Simulation summary

A neutral Co vacancy in Hf3CoPt2SnSb2 [Imm2] (Co-rich) was studied in r²SCAN, where its formation enthalpy equals 1.2 eV.
V_{Fe}^0 in Fe5MnSi4 [No. 12] (Fe-rich chemical potentials) was studied in r²SCAN, where its formation enthalpy equals 0.8 eV.
A neutral Ca vacancy in CaIr [I41/amd] (Ca-rich) was studied in r²SCAN, where its formation enthalpy equals 3.6 eV.
Within r²SCAN, V_{N}^0 in Hf29FeN40 [No. 12] (N-rich chemical potentials) is found to have a formation enthalpy of -0.3 eV.
A neutral Mo vacancy in W7MoSe16 [P-6m2] (Mo-rich) was studied in r2SCAN+rVV10, where its formation enthalpy equals 5.8 eV.
V_{O}^0 in Al3ScCo2O8 [No. 4] (O-rich chemical potentials) was studied in r2SCAN+U, where its formation enthalpy equals 6.0 eV.
V_{Hg}^0 in SnHgCa2 [No. 225] (Hg-rich chemical potentials) was studied in r2SCAN+rVV10, where its formation enthalpy equals 0.7 eV.
Within r²SCAN, V_{Cd}^0 in CdSiN2 [No. 33] (Cd-rich chemical potentials) is found to have a formation enthalpy of 3.9 eV.
V_{Te}^0 in Bi2Mg5Te2 [No. 115] (Te-rich chemical potentials) was studied in r2SCAN+rVV10, where its formation enthalpy equals 4.0 eV.
A neutral Sc vacancy in ScHf2NbCo8 [R3m] (Sc-rich) was studied in r²SCAN, where its formation enthalpy equals 2.0 eV.
A neutral O vacancy in CdSc4Hf(AsO4)6 [Imm2] (O-rich) was studied in r²SCAN, where its formation enthalpy equals 1.8 eV.
Within r²SCAN, V_{Pt}^0 in In2Pt3 [No. 194] (Pt-rich chemical potentials) is found to have a formation enthalpy of 1.5 eV.
Within r²SCAN, a neutral Nb vacancy in Nb17V16Ge15 [Cm] (Nb-rich) is found to have a formation enthalpy of 0.0 eV.
A neutral O vacancy in Ca3HfZrO7 [P21] (O-rich) was studied in r²SCAN, where its formation enthalpy equals 7.0 eV.
A neutral O vacancy in CsNbTeO6 [Imma] (O-rich) was studied in HSE, where its formation enthalpy equals 2.2 eV.
Within r²SCAN, a neutral O vacancy in Pa2O4F [R-3m] (O-rich) is found to have a formation enthalpy of 5.7 eV.